First-principles data

Na3RuO5 (P3_121) | r2SCAN meta-GGA | electron effective mass in the ab plane 26 m0
ScPd15Zn4 (P4/mmm) | r2SCAN meta-GGA | Sc-site V_zz -0.31 ×10²¹ V/m² | η_Q(Sc) 0.00 | absolute value of the nuclear quadrupole coupling constant of scandium 1.63 MHz | highest-frequency Sc NQR line 0.348 MHz